{"formula": "SrLi2Te2", "sg": "I4/mmm", "xc": "LDA", "remark": "without LO-TO splitting", "highest zone-center phonon [cm-1]": 385}
{"formula": "rhombohedral Pb₃Sb₂S₄Te₂", "sg": "No. 166", "xc": "r²SCAN+rVV10", "volume [Å³/atom]": 27.9}
{"formula": "tetragonal ZnCdMg₂O₄", "sg": "No. 115", "case": "under uniaxial strain of -0.5% in the [001] direction", "xc": "LDA", "calculated band gap [eV]": 1.33}
{"formula": "monoclinic Ga₂VTa", "sg": "No. 6", "xc": "r²SCAN", "density [g/cm³]": 10.06, "mean distance to the nearest neighbour [Å]": 2.488, "mean distance from Ta to its 11 nearest neighbours [Å]": 2.823, "mean distance from V to its 11 nearest neighbours [Å]": 2.818}